Task: estimate the rVV10 result for orthorhombic C₂H₆Br₅SeTa [No. 36] ((100) in-plane biaxial strain of +1.6%, no out-of-plane cell relaxation) (remark: doubtful).
Answer: electron effective mass 4.11 m₀

Q: What does PBEsol give for orthorhombic Zn₂PN₃ [No. 64] (remark: doubtful)?
A: The electron effective mass is 0.58 m₀.

Task: estimate the r2SCAN result for monoclinic Mg₂CdHgSeTe₃ [No. 6].
Answer: electron effective mass 0.14 m₀

Task: estimate the r2SCAN result for orthorhombic Sc₂S₃ [No. 70] (pressure: 0.5 GPa) (remark: doubtful).
Answer: electron effective mass 0.48 m₀

Q: What does SOGGA give for monoclinic I₂Br [No. 5] (-0.5% uniaxial strain parallel to [100])?
A: The electron effective mass is 0.72 m₀.

Task: estimate the SOGGA result for tetragonal LaVO₄ [No. 141] (-2% uniaxial strain parallel to [100]).
Answer: electron effective mass 1.16 m₀

Q: What does HSE06 give for R-Nb₂O₅ ((010) in-plane biaxial strain of +1%)?
A: The electron effective mass is 0.67 m₀.
Experimentally, Nb2O5 (α) has an electron mass of 4 m_e (oxygen-deficient, n-type, Seebeck effect).

Task: estimate the r2SCAN result for orthorhombic YLuO₃ [No. 62].
Answer: electron effective mass 0.46 m₀

Q: What does r2SCAN give for orthorhombic Sc₂TaNbO₈ [No. 30]?
A: The electron effective mass is 1.57 m₀.

Q: What does vdW-DF-cx give for trigonal ScCsSe₂O₈ [No. 164]?
A: The electron effective mass is 0.62 m₀.

Q: What does r2SCAN give for rhombohedral CeNF [No. 166] (remark: doubtful)?
A: The electron effective mass is 6.25 m₀.

Q: What does HSE06 give for orthorhombic BaPdS₂ [No. 63] ((001) in-plane biaxial strain of -2%)?
A: The electron effective mass is 0.52 m₀.

Task: estimate the HSE06 result for cubic LiLuRhSb [No. 216] (with the lattice vectors of LiScRhSb).
Answer: electron effective mass 0.33 m₀

Q: What does r2SCAN give for rhombohedral CdIn₂SiO₆ [No. 146] (uniaxial ε_[0001] = +4.5%, ε⊥ = 0)?
A: The electron effective mass is 0.21 m₀.

Q: What does r2SCAN give for triclinic NiMn₂NbO₆ [No. 1] (remark: doubtful)?
A: The electron effective mass is 2.76 m₀.

Q: What does rev-vdW-DF2 give for S [P21/c] (at 8 GPa) (remark: doubtful)?
A: The electron effective mass is 1.15 m₀.

Task: estimate the r2SCAN result for tetragonal Zr₂GeSiO₈ [No. 82] (remark: doubtful).
Answer: electron effective mass 2.11 m₀

Task: estimate the PBEsol result for tetragonal CsNbO₃ [No. 99] (remark: doubtful).
Answer: electron effective mass 0.48 m₀

Task: estimate the r2SCAN result for trigonal Ti₃Pt₂NiSi₃ [No. 156] (-2% uniaxial strain parallel to [112̄0]) (remark: doubtful).
Answer: electron effective mass 2.04 m₀

Q: What does r2SCAN give for tetragonal NaLaTi₂O₆ [No. 123] ((100) in-plane biaxial strain of +1%) (remark: doubtful)?
A: The electron effective mass is 0.67 m₀.

Q: What does rVV10 give for monoclinic C₄H₉N [No. 14] (+6.75% [100]/[010] shear strain) (remark: doubtful: the cell may not be fully relaxed)?
A: The electron effective mass is 1.32 m₀.

Q: What does rVV10 give for triclinic C₂H₈ClNOPb [No. 2]?
A: The electron effective mass is 3.04 m₀.

Task: estimate the PBEsol result for Tl2H4AsPO8 [C2] (on the lattice of Cs2H4AsPO8).
Answer: electron effective mass 1.36 m₀

Task: estimate the MS0 result for orthorhombic Ge₂H₆O₂S [No. 63] (-1.5% uniaxial strain parallel to [010]).
Answer: electron effective mass 0.80 m₀

Task: estimate the rSCAN result for tetragonal ZrTiPt₂Si₂ [No. 115].
Answer: electron effective mass 0.54 m₀

Task: estimate the rVV10 result for C6H7NS3 [P21/m].
Answer: electron effective mass 1.75 m₀

Task: estimate the SCAN+rVV10 result for tetragonal CuAl₃P₂Te₂ [No. 115].
Answer: electron effective mass 0.40 m₀

Task: estimate the PBEsol result for Ga4AlAsP4 [Imm2] (+6.75% shear strain between [100] and [010]).
Answer: electron effective mass 0.33 m₀

Q: What does r2SCAN give for tetragonal CaHfPb₂O₆ [No. 99]?
A: The electron effective mass is 0.28 m₀.

Q: What does rVV10 give for GeF4 [C2/c] (+2% biaxial strain in the (010) plane)?
A: The electron effective mass is 0.72 m₀.

Task: estimate the r2SCAN+D3(BJ)-ATM result for triclinic Al₅GaN₅As [No. 1] ((001) in-plane biaxial strain of +2.4%, no out-of-plane cell relaxation).
Answer: electron effective mass 0.24 m₀

Q: What does HISS give for a 2D slab of WMoS₃Se (in-plane uniaxial ε = +1%, ⊥ shortest lattice translation)?
A: The electron effective mass is 0.32 m₀.